Computed values

MoPt6Pd (space group P4/mmm, No. 123), Pd_Mo (q = 0), 32-atom cell, from the pure elements by rev-vdW-DF2 (remark: doubtful: it includes the strain energy of another functional's geometry) => E_form 1.00 eV
Ba3RhC3N3 (space group P63/m), Al substituting for C, 1 in 12 by PET-OMat-S (machine-learned potential) => substitution energy E_sub 1.52 eV
wurtz-stannite MgCu2SiS4, Ag_Cu, 1 in 8 by GGA-PBEsol => substitution energy E_sub 0.44 eV
VHf2TaC4 (space group R-3m, No. 166) by GGA-PBEsol => c33 526.1 GPa, c44 228.3 GPa, Hill-averaged Poisson ratio 0.207, longitudinal wave velocity of the polycrystalline aggregate 6.848 km/s, polycrystalline transverse sound velocity 4.161 km/s, Debye temperature ΘD from the average sound velocity 615.8 K
IrCo (space group P-6m2), (11-20) surface, 5.3 Å film by r²SCAN => surface formation energy 2.80 J m⁻²
WInO4 (space group P21/c) by GGA-PBEsol => formation energy -1.87 eV/atom
CaZrP (space group P4/nmm, No. 129) by HSE (remark: doubtful: it includes the strain energy of another functional's geometry) => formation energy -1.02 eV/atom
Sc4ZrRu5 (space group P4/mmm, No. 123) by GGA-PBEsol => density of states within about 0.2 eV of the Fermi energy 0.781 states/eV per atom
NaBaAgSnSe4 (space group I-4), Ca substituting for Na, 1 in 4 by HSE (remark: doubtful: it includes the strain energy of another functional's geometry) => substitution energy E_sub -0.10 eV
BaPd2Ge (space group R-3m, No. 166), (11-20) surface plane, 4.4 Å film by rMS-RPBEl => density of states within about 0.2 eV of the Fermi energy 0.323 states/eV per atom
Mg2YPd4Zn (space group R-3m, No. 166), V_Zn (q = 0), 32-atom cell, from the pure elements by MS-B86bl (remark: doubtful: it includes the strain energy of another functional's geometry) => E_form 2.05 eV
SrPbHf2O6 (space group Imm2, No. 44), V_O (q = 0) (site 1 of 3), 30-atom cell by r²SCAN => calculated largest gap near EF 1.815 eV, calculated gap between the highest occupied and lowest unoccupied levels 1.039 eV
KSrNb2O6 (space group Cmmm), N substituting for O (site 1 of 2), 1 in 18 by BEEF-vdW (remark: doubtful: it includes the strain energy of another functional's geometry) => substitution energy E_sub 3.14 eV
V3W6Cr2 (space group C2/m, No. 12), (110) surface plane, 8.5 Å film by HSE => density of states within about 0.2 eV of the Fermi energy 0.574 states/eV per atom
TiVRhGa (space group F-43m, No. 216) by GGA-PBEsol => formation energy -0.54 eV/atom
WCo2Ni, (100) film, about 9 Å thick ({110} on the underlying tetragonal axes), with Fe for the outermost Co by GAM (remark: doubtful) => vacuum work function 4.54 eV
Cu2SiSeTe2 (space group Cmc2_1, No. 36), (010) surface plane, 10.5 Å film by MACE-MPA-0 (machine-learned potential) => surface formation energy 0.10 J m⁻²
AgAlS2O8 (space group C2/m, No. 12) by LDA (remark: doubtful: it includes the strain energy of another functional's geometry) => formation energy -1.86 eV/atom
Hf3Fe2Ni (space group P4/mmm, No. 123), Co_Ni, 1 in 4 by HSE => substitution energy E_sub 0.41 eV
CsRbNiBi2 (space group Cmcm, No. 63) by PET-OMat-S+D3(BJ) (machine-learned potential) => isotropic shear modulus μ (Hill approximation) 8.93 GPa, VRH Young's modulus 22.70 GPa, highest zone-center phonon frequency of the computed cell 237.9 1/cm, mixing energy relative to Cs2NiBi2 and Rb2NiBi2 in the Cmcm structure -8.469 meV per atom, Hill-averaged Poisson ratio 0.271, longitudinal wave velocity of the polycrystalline aggregate 2.096 km/s
Mg3BN3 (space group P4/mmm, No. 123), V_Mg (q = 0) (4-fold site), 56-atom cell, from the pure elements by r²SCAN => E_form 4.76 eV
Zr4NbC5 (space group I4/mmm, No. 139), W_Zr (site 2 of 2), 25% W by SCAN+rVV10 => density of states within about 0.4 eV of the Fermi energy 0.306 states/eV per atom
ordered Cd0.5Zn0.5Se (space group R3m, No. 160), (11-20) surface plane, 4.1 Å film by r²SCAN => average nearest-neighbor distance ⟨dNN⟩ 2.453 Å, vertical distance between the film's topmost and bottommost nuclei 2.754 Å, minimum atomic pair distance r_min 2.371 Å
Ga2AlAs3 (space group Cc, No. 9), (010) surface plane, 10.4 Å film by LDA => ionization energy 5.27 eV